BaEuCu2Sb2 in P-3m1
functional: r2SCAN+rVV10
density of electronic states at εF: 0.18 per eV per atom

Sc2TiNi4Si4 in Immm
functional: r²SCAN
electric field gradient Vzz at Sc: 1.52 ×10²¹ V/m²
EFG asymmetry (Sc): 0.72
Sc quadrupolar coupling constant CQ (absolute value): 8.07 MHz
highest NQR transition frequency for Sc: 1.63 MHz
electric field gradient Vzz at Ti: -0.59 ×10²¹ V/m²
EFG asymmetry (Ti): 0.92

YMgPd4Al2 in R-3m
functional: r²SCAN
optical absorption per unit volume of a small spherical particle in water between 400 and 700 nm: 33 μm²/μm³
optical absorption per unit volume of a small spherical particle in water between 700 and 1350 nm: 3.1 μm²/μm³

PdCu6Ag in P4/mmm
functional: r²SCAN
volume per atom: 12.6 Å³/atom

Pt3Ag in P4/mmm
functional: r²SCAN
ε″ (interband, 3 eV): 11
ε″ (interband, 5 eV): 4.5

Sc3AsTe2 in C2/m
functional: r²SCAN
ε″ (interband, 0.5 eV): 19
ε″ (interband, 0.75 eV): 14
ε″ (interband, 1 eV): 13
ε″ (interband, 1.25 eV): 9.6
ε″ (interband, 1.5 eV): 6.9
ε″ (interband, 2 eV): 5.7

Hf4In3 in P6/mmm
functional: r²SCAN
bare Drude plasma energy: 3.52 eV
smallest principal Drude plasma energy ħω_p: 2.57 eV
lowest plasmon energy: 14.60 eV
αs (opaque sample): 43 %
visible light transmission (VLT) through a 10 nm film: 21 %
hyperbolic bandwidth: 0.00 eV

Be2SnGeP4 in I-4
functional: r2SCAN shifted to the HSE06 gap
calculated onset energy in excess of the band gap Eg: 1.08 eV
direct optical absorption onset E_onset at 10 μm⁻¹: 3.11 eV
direct-transition absorption coefficient α(589 nm): 0.17 per μm
ideal solar cell efficiency for a 0.5 μm thick absorber with direct absorption only: 8.2 %

Tl4Y3InS8 in R-3m
functional: r2SCAN+rVV10
avg. Bader vol. (Tl): 29.1 Å^3
avg. Bader vol. (Y): 14.4 Å^3
avg. Bader vol. (In): 15.7 Å^3
avg. Bader vol. (S): 28.8 Å^3

TlAlTiO4 in Imm2
functional: r²SCAN
3d-projected electron count per Ti site in the occupied bands: 2.0
occupied Ti 3d band centre relative to the VBM: -2.98 eV
2p-projected electron count per O site in the occupied bands: 5.0
occupied O 2p band centre relative to the VBM: -2.19 eV

CaPdGe3 in P2/m
functional: r²SCAN
electric field gradient Vzz at Ca: 0.82 ×10²¹ V/m²
EFG asymmetry (Ca): 0.81
Ca quadrupolar coupling constant CQ (absolute value): 0.806 MHz
highest NQR transition frequency for Ca: 0.161 MHz
electric field gradient Vzz at Pd: -6.62 ×10²¹ V/m²
EFG asymmetry (Pd): 0.05

Pd2AgS in P21/c
functional: r²SCAN
volume per atom: 16.4 Å³/atom